Calculated properties

Formula & Theory & Remark & Formation energy (reference species: Al(s), CH4(g), H2(g)) [eV] \\
\hline
Al(CH3)2/Ni2Al3(10-11) (Al-terminated) & rev-vdW-DF2 & this method missed its lab check & 0.44 \\